Calculated properties

When K2CaGeCl6 (space group R3, #146) is calculated with r2SCAN+rVV10, the density of states effective mass for electrons is 3.4 m_e, the 300 K effective density of conduction-band states NC is 1.6e+20 per cm³, the energy of the next conduction band above the lowest one is 0.09 eV, the hole effective mass mp* is 1.9 m_e, the hole density-of-states effective mass is 1.8 m_e and the valence band effective density of states Nv at 300 K is 5.9e+19 per cm³.
When BaSr2 (space group R-3m, #166) is calculated with r2SCAN meta-GGA, the interband imaginary permittivity ε″ at 3 eV is 2.7 and the interband imaginary permittivity ε″ at 5 eV is 1.3.